Crystal  Symmetry  Case  Theory  Result
PrCo2B2C (0 0 1)  I4/mmm, no. 139  a half layer of PrC termination above B  DFT-r2SCAN  Δz of surface C (positive away from the slab center) -0.94 Å; Δz of surface Pr (positive away from the slab center) -0.24 Å
NiIr  C2/m  (111) surface, ending in NiIr over NiIr  DFT-r2SCAN  Δz of surface Ni (positive away from the slab center) -0.04 Å; Δz of surface Ir (positive away from the slab center) -0.05 Å
Tb3Si2S8I (0 0 1)  C2/c, no. 15  Si termination above S  DFT-r2SCAN  Δz of surface Si (positive away from the slab center) -0.10 Å
La2IrO5 (1 2 1)  I4/m, no. 87  O termination above O and LaIrO  DFT-r2SCAN  Δz of surface O (positive away from the slab center) -0.18 Å